Computed values

DFT (r2SCAN) run on Pd4P in Pm finished: E_form = -0.41 eV atom⁻¹
r2SCAN0 run on orthorhombic Zn2SrO3 in Immm, orthorhombic finished: E_form = -2.10 eV atom⁻¹